Computed values

Task: estimate the HSE06 (relaxed in HSE06) result for the F_O defect in a-In-Ga-O (In/Ga = 2/1) (O site, originally CN = 4 with r(O–In) = 2.12, 2.15, 2.24, 2.26 Å) (remark: a learned potential made the glass; not checked against measurements; one site in one model; it settled at another place or with other bonds; includes a lasting rearrangement of the glass).
Answer: Fermi level, counted upwards from the conduction band minimum, at which the ion takes two electrons and parts into a neutral O vacancy and a distant ion (charge +1) 1.14 eV

Q: What does rev-vdW-DF2//r2SCAN+rVV10 give for the ligand transfer F* + SOCl2 → Cl* + SOFCl, which hands Cl to a top Al atom (originally bonded to 5 F) on 5-coordinate surface site on α-AlF₃(011̄2) (lateral cell area of 1.92 nm²) (remark: r2SCAN+rVV10 missed its lab check on barriers; a higher saddle may lie on the way; a lower path may exist; the barrier may be largely the molecule's release from another site; the ligand ends on another atom)?
A: The effective barrier including desorption, defined as the largest rise from any state to a later state is 1.61 eV.

Q: What does HSE06 give for Zr on Y's site in cubic Y2O3 (space group Ia-3) (charge 0, spin 1/2, on the Y site with 6 O at a mean 2.28 Å, about C3 symmetry, nucleus: Y with 6 O at 2.25 to 2.32 Å, 3.5 Å from the atom with the most spin, mean of 3 alike)?
A: The site spin magnetisation (Voronoi-cell integration) is 0.001 electrons, the integrated s spin density inside the atomic PAW sphere is 0.001 electrons and the atomic d spin population ρd (PAW sphere) is 0.001 electrons.

Task: estimate the DD-r2SCAN result for an arsenic-on-oxygen substitution (As_O) in monoclinic zirconia (3-fold Zr-coordinated O site, mean distance 2.09 Å, total magnetic moment 0 μB for q = +5 and 1 μB for q = +4, metastable configuration for q = +4) (remark: it has rearranged away from the named sites; one charge is never the lowest (negative U); the host also self-traps holes; such values missed their lab check).
Answer: vertical transition energy for radiative hole capture, initial charge state +4 2.27 eV and vertical optical ionization energy, hole to the valence band, initial charge state +5 4.37 eV

Q: What does DD-PBE0 on HSE06 geometries give for the magnesium–nitrogen complex (Mg_In–N_O) in bixbyite indium oxide (charge +2, spin 1, on the In site with 6 O at a mean 2.19 Å, about C1 symmetry, nucleus: In with 5 O at 2.10 to 2.18 Å and 1 N at 2.51 Å, 2.51 Å from the atom with the most spin)?
A: The NQCC of ¹¹⁵In is 200 MHz and the site spin magnetisation (Voronoi-cell integration) is 0.019 electrons.

Task: estimate the HSE06 result for a Si dangling bond (backed by two N and one O) near the interface of Si2N2O on Si(001) (3.4 Å into the amorphous Si2N2O from interface 2, total charge 0, reaction: Si• + HF → Si-F + H) (remark: one path at one site in one model; the released atom ends up bonded, not free; an end point may not be fully relaxed; more than one step, with one saddle converged; the path dips below its start; the reactants have a lower arrangement; not checked against measurements).
Answer: forward energy barrier 1.16 eV

Task: estimate the r2SCAN result for interstitial hydrogen near the interface between amorphous La₂O₃ and the underlying amorphous HfO₂ (amorphous La₂O₃ layer, 0.7 Å away from interface 1, bonded to 1 oxygen when the charge is +1, and to 1 hafnium and 2 lanthanum when it is -1) (remark: one site in one model; a metastable level in HSE06; not converged with the cell's size; the same calculation in HSE06 missed its lab check).
Answer: Et − Ev (0/-1), a-La₂O₃ 0.52 eV

Task: estimate the r2SCAN result for an O atom (bonded to 1 In and 2 Ga at 1.85 to 2.13 Å) in amorphous In-Ga oxide (In:Ga = 1:2) (defect-free, quenched sample 5) (remark: such values missed their lab check; a learned potential made the glass).
Answer: ¹⁷O QCC (C_Q) -5.10 MHz and asymmetry parameter of the nuclear quadrupole interaction 0.89

Q: What does r2SCAN+rVV10 give for the band of the O-H stretch of hydrogen-bonded OH bonded to Hf and Si (one mode per cell) at the reacting site before the step O-HfCl3* + H2Se → O-HfCl2(SeH)* + HCl (earlier: HfCl4 binds at O-H and loses Cl as HCl) on α-cristobalite SiO₂(101) with a single-silanol density of 4.9 nm⁻² (lateral cell size 1.6 nm²) (remark: not checked against measurements)?
A: The out-of-plane IR intensity per cell is 0.5 km/mol.

Q: What does r2SCAN+rVV10 give for an antiparallel bilayer of GaSe-type AlSe on GaSe in AbbA BaaB stacking (sites lettered from the bottom, anions in capitals, strained to a common lattice) (remark: not checked against measurements)?
A: The calculated Eg is 1.94 eV.

Q: What does LAK on r2SCAN geometries give for heavily germanium-doped GaSb (F-43m, 1.1×10²¹ dopant atoms/cm³ on 6.25% of the gallium sites) (neutral dopants in a periodic supercell, lattice constants fixed at the undoped r2SCAN+rVV10 values, without SOC) (remark: not checked against measurements)?
A: The EV(doped) − EV(undoped) with the host cores aligned is -0.067 eV, the valence-band-edge spectral weight after doping is 99 %, the Ge character at the top of the valence band is 1.2 %, the CBM shift upon doping, with host-core alignment is -0.301 eV, the remaining spectral weight at the bottom of the conduction band is 77 % and the Ge-projected weight of the conduction-band edge is 9.1 %.

Task: estimate the r2SCAN with half a core hole result for an O atom (neighbours Zn at 1.89 Å (which has 4 O), Ga at 2.10 Å (5 O), In at 2.19 Å (5 O), In at 2.37 Å (6 O), Zn at 2.50 Å (5 O)) in amorphous In-Ga-Zn-O (In:Ga:Zn = 2:1:3) (defect-free, melt-quenched sample 5, broadened by 1 eV, energy scale aligned to the experimental peak of ZnO) (remark: such values missed their lab check; a learned potential made the glass).
Answer: O K-edge absorption threshold (taken at a cross-section of 0.25 Mb) 531.42 eV, O K-edge XAS centroid (528–548 eV) 538.57 eV, photon energy of the 1st of 2 absorption maxima at the oxygen K edge 533.4 eV and O K-edge absorption peak energy (2nd of 2 peaks) 539.5 eV